Q: What does r²SCAN give for wurtzite GaN containing 8.33 at.% indium relative to total cations ((0001) film, in-plane biaxial strain +1%, a single quasi-random Ga44In4N48 configuration) (remark: not checked against measurements)?
A: The lattice constant a is 3.246 Å and the lattice constant c is 5.202 Å.

Q: What does rev-vdW-DF2 give for the band of the skeletal bend at C bonded to Mo and O (mixed with the skeletal bend at Mo bonded to five C and O; the 3rd highest in wavenumber of 4 such; one mode per cell) at the reacting site after the step Mo(CO)6 → Mo(CO)5* + CO on α-cristobalite SiO2(101) surface with 4.9 single silanol groups per nm² (lateral cell size 1.6 nm²) (remark: not checked against measurements; the product may have lower forms)?
A: The infrared intensity (per cell, field normal to the surface) is 0.5 km/mol.

Task: estimate the ωB97X-D3(BJ) result for the gas-phase insertion MoO2Cl2 + SiF2 → MoO2(SiClF2)Cl (remark: a species has a lower, rearranged form).
Answer: Hirshfeld charge on the Mo in the product 0.79 e and Hirshfeld charge on the Si in the product 0.37 e

Q: What does r2SCAN+rVV10 give for one H2O molecule in hydrogenated amorphous silicon carbon nitride (SiCN:H) with 39 at.% H (model composition Si36N22C28H54) (bottleneck of one cell, centre to nearest atom in the undisturbed glass: 2.03 Å, closest contact: H–H 1.46 Å, transition state) (remark: the glass is a bond-switching model; for the intact gas, which may also react with the glass)?
A: The Bader charge of the molecule is -0.04 e, the longest bond length in the molecule is 0.975 Å, the largest displacement of an atom of the glass is 0.42 Å and the strain energy of the glass is 0.12 eV.